First-principles data

Crystal & Symmetry & observed & Theory & ΔHf [eV atom⁻¹] \\
\hline
monoclinic MgGeO4H2 & #6 & - & r²SCAN+rVV10 & -1.9 \\
Ba2FeCl6 & Fm-3m & - & DFT (PBE) & -1.9 \\
tetragonal Ce-Ag-Al compound CeAgAl3 & #107 & - & r2SCAN meta-GGA & -0.4 \\
triclinic lead tin fluoride PbSn2F6 & #2 & - & r2SCAN meta-GGA & -2.4 \\
cubic Mn2SiO4 & #227 & Mn2SiO4 (Pnma): formation enthalpy -1730.5 kJ/mol (298 K) & r²SCAN+U & -2.5 \\
rhombohedral yttrium chromium nitride YCrN2 & #166 & - & r2SCAN meta-GGA & -1.3 \\
MgCdRe3N6 & R3 & - & r2SCAN meta-GGA & -0.2 \\
orthorhombic SiO2 & #74 & SiO2 (phase not stated): formation enthalpy -911 kJ/mol & HSE06 hybrid DFT & -2.9 \\
monoclinic AgTe2Br & #5 & - & r²SCAN+rVV10 & -0.2 \\
trigonal PtMgTe2Br2 & #164 & - & r²SCAN+rVV10 & -1.0 \\
tetragonal barium iron phosphide BaFe2P2 & #139 & - & DFT (PBE) & -0.9 \\
tetragonal PaPS & #139 & - & r2SCAN meta-GGA & -1.5 \\
orthorhombic nickel oxide Ni2O3 & #60 & Ni2O3 (phase not stated): formation enthalpy -489.5 kJ/mol, or -1.015 eV/atom & r²SCAN+U & -0.9 \\
hexagonal ZrLaSbO6 & #182 & - & r2SCAN meta-GGA & -2.9 \\
orthorhombic lanthanum cerium osmium boride LaCeOs4B4 & #22 & - & DFT (PBE) & -0.5 \\
tetragonal Ir-Mn-Sn compound Ir2MnSn & #139 & - & r2SCAN meta-GGA & -0.3 \\